- NiRh3In4 (I4/mmm): r2SCAN volume-normalized absorption cross section of a small nanosphere in water (400–700 nm) 21 μm²/μm³, volume-normalized absorption cross section of a small nanosphere in water (700–1350 nm) 8.1 μm²/μm³
- Ag1 Sn3 Sr4 (Pmm2): r2SCAN elastic shear modulus 18.3 GPa, Young's modulus of elasticity 46.4 GPa, Poisson's ratio (μ) 0.27, calculated density 4.89 g/cm³, bulk modulus of elasticity 32.9 GPa, universal anisotropic index 0.33
- C16H36N4NiO4P2S4 (P-1): r²SCAN+rVV10 electron effective mass for density of states calculations 8.5 m_e, N_c at 300 K 6.2e+20 cm⁻³, ΔE to next CB 1.54 eV, hole DOS effective mass 22 m_e, VB effective density of states at 300 K 2.7e+21 cm⁻³, VB1–VB2 splitting 0.18 eV
- gallium monobromide (C2/m): r²SCAN+rVV10 effective mass of holes in the b direction 0.070 m_e, hole effective mass m_h* at 6° from [100] 1.0 m_e, effective hole mass along a direction tilted 6° from the normal to the a–b plane 3.6 m_e
- Al2 Au1 Pt1 (P4mm): r2SCAN average QTAIM charge of Pt -2.19 e, average QTAIM charge of Au -1.82 e, average QTAIM charge of Al 2.01 e
- La4Pt3Cu (Pmm2): r2SCAN mean La Bader volume 22.8 Å3, mean Pt Bader volume 29.4 Å3, mean Cu Bader volume 23.2 Å3
- Ba2 Pd5 Sn4 (Fmmm): r2SCAN occupation n_5p per Ba atom 6.0, barycentre of the filled part of the Ba 5p band referenced to the Fermi energy -14.03 eV, occupation n_4d per Pd atom 9.4, barycentre of the filled part of the Pd 4d band referenced to the Fermi energy -3.15 eV, occupation n_5s per Sn atom 1.5, barycentre of the filled part of the Sn 5s band referenced to the Fermi energy -7.67 eV
- Mo4 Ta5 (P-3m1): r2SCAN hyperbolic spectral bandwidth Δ(ħω) 0.00 eV, mean imaginary dielectric constant ε₂ due to interband transitions at wavelengths of 800 to 2500 nm 34
- Fe2IrPt9 (P4/mmm): r2SCAN elastic shear modulus 91.5 GPa, Young's modulus of elasticity 246 GPa, Poisson's ratio (μ) 0.34, calculated density 19.3 g/cm³, bulk modulus of elasticity 262 GPa, universal anisotropic index 0.28
- Si1 Sr2 Zn2 (C2/m): r2SCAN stiffness coefficient c11 66.2 GPa, stiffness coefficient c12 22.3 GPa, stiffness coefficient c13 24.3 GPa, stiffness coefficient c22 85.0 GPa, stiffness coefficient c23 21.1 GPa, stiffness coefficient c33 75.2 GPa
- D023 MnPd3 (I4/mmm): r2SCAN CIELAB lightness L* 81, CIE 1976 a* coordinate -2, colour coordinate b* 1, C* 2
- B1 Co1 La1 N1 (P4/nmm): r2SCAN average QTAIM charge of La 1.73 e, average QTAIM charge of Co -0.17 e, average QTAIM charge of B 0.41 e, average QTAIM charge of N -1.98 e
- TlMnNpBr6 (P-31c): HSE06 computed energy gap 3.7 eV
- Cu3AuS2 (P1): r²SCAN shifted to the HSE06 gap 589 nm refractive index along an indicatrix axis inclined at 35° to a 3.22, principal refractive index at 589 nm (axis inclined 27° to c) 3.63, n(589 nm) at 48° from the b axis 4.09
- HoNi4As2 (P42/mnm): r2SCAN ΔE_f -0.7 eV per atom
- KPuGe2Br8 (P-1): r²SCAN+rVV10 local magnetic moment on Pu 4.80 μB